Calculations on the gas-phase reaction Te(iBu)Cl → TeCl + iBu with PBE0-D3(BJ) (remark: spin-orbit coupling is treated only roughly) yield a bond dissociation enthalpy at 298 K of 215.7 kJ/mol and a reaction entropy at 298 K and 1 bar of 168 J/(mol K). Calculations on the gas-phase reaction Ca(dmae)2 → Ca(dmae) + dmae (dmae: 2-dimethylaminoethoxo) with CCSD(T)//PBE0-D3(BJ) (remark: not checked against measurements) yield a bond dissociation enthalpy at 298 K of 473.3 kJ/mol. With PBE0-D3(BJ), we obtain for the gas-phase reaction CoEt(CO)4 → CoEt(CO)3 + CO (remark: this method missed its lab check) a bond dissociation enthalpy at 298 K of 100.6 kJ/mol and a reaction entropy at 298 K and 1 bar of 147 J/(mol K). Calculations on the gas-phase reaction WCl2(OiPr)4 → WCl(OiPr)4 + Cl with PBE0-D3(BJ) yield a bond dissociation enthalpy at 298 K of 328.6 kJ/mol and a reaction entropy at 298 K and 1 bar of 142 J/(mol K). With r2SCAN-D4//PBE0-D3(BJ), we obtain for the gas-phase reaction Al(SiH3)Cl2 → AlCl2 + SiH3 (remark: not checked against measurements) a bond dissociation enthalpy at 298 K of 271.6 kJ/mol. Calculations on the gas-phase reaction NbCl4(OtBu) → NbCl4 + OtBu with ωB97M-V//PBE0-D3(BJ) (remark: not checked against measurements) yield a bond dissociation enthalpy at 298 K of 322.3 kJ/mol, a Gibbs energy of reaction at 298 K and 1 bar of 268 kJ/mol, a Gibbs energy of reaction at 500 K and 1 bar of 229 kJ/mol and a Gibbs energy of reaction at 700 K and 1 bar of 191 kJ/mol. With ωB97M-V//PBE0-D3(BJ), we obtain for the gas-phase reaction AsPh3 → AsPh2 + Ph (remark: not checked against measurements) a bond dissociation enthalpy at 298 K of 308.7 kJ/mol, a Gibbs energy of reaction at 298 K and 1 bar of 249 kJ/mol, a Gibbs energy of reaction at 500 K and 1 bar of 205 kJ/mol and a Gibbs energy of reaction at 700 K and 1 bar of 162 kJ/mol. Calculations on the gas-phase reaction GaCl3(OH2) → GaCl3 + H2O with CCSD(T)//PBE0-D3(BJ) yield a bond dissociation enthalpy at 298 K of 77.1 kJ/mol. With CCSD(T)//PBE0-D3(BJ), we obtain for the gas-phase reaction InHI2 → InI2 + H (remark: not checked against measurements) a bond dissociation enthalpy at 298 K of 266.4 kJ/mol. With PBE0-D3(BJ), we obtain for the gas-phase reaction ScCp2(NEtMe) → ScCp2 + NEtMe (remark: not checked against measurements) a bond dissociation enthalpy at 298 K of 294.5 kJ/mol and a reaction entropy at 298 K and 1 bar of 219 J/(mol K). With ωB97M(2)//PBE0-D3(BJ), we obtain for the gas-phase reaction Co(triaz)2 → Co(triaz) + triaz (triaz: 1,3-diisopropyltriazenido) (remark: not checked against measurements; a ground state's spin is unsure) a bond dissociation enthalpy at 298 K of 372.4 kJ/mol. With r2SCAN-D4//PBE0-D3(BJ), we obtain for the gas-phase reaction SnF3(OH) → SnF3 + OH (remark: not checked against measurements) a bond dissociation enthalpy at 298 K of 341.5 kJ/mol. Calculations on the gas-phase reaction Sn(NMe2)(OH)3 → Sn(NMe2)(OH)2 + OH with PBE0-D3(BJ) (remark: not checked against measurements) yield a bond dissociation enthalpy at 298 K of 334.7 kJ/mol and a reaction entropy at 298 K and 1 bar of 155 J/(mol K). Calculations on the gas-phase reaction V(OtBu)4 → V(OtBu)3 + OtBu with ωB97M(2)//PBE0-D3(BJ) (remark: not checked against measurements) yield a bond dissociation enthalpy at 298 K of 378.8 kJ/mol. With ωB97M-V//PBE0-D3(BJ), we obtain for the gas-phase reaction YCl2(NHMe) → YCl2 + NHMe (remark: not checked against measurements) a bond dissociation enthalpy at 298 K of 393.1 kJ/mol, a Gibbs energy of reaction at 298 K and 1 bar of 344 kJ/mol, a Gibbs energy of reaction at 500 K and 1 bar of 310 kJ/mol and a Gibbs energy of reaction at 700 K and 1 bar of 275 kJ/mol. Calculations on the gas-phase reaction HfCl3(OSiH3) → HfCl3 + OSiH3 with CCSD(T)//PBE0-D3(BJ) (remark: not checked against measurements) yield a bond dissociation enthalpy at 298 K of 595.0 kJ/mol.